Simulation summary

Q: What does DFT-PBEsol give for tetragonal Ga6ZnAg in P4/mmm (using the MgZnGa6 cell parameters)?
A: The calculated bandgap energy is 0.00 eV.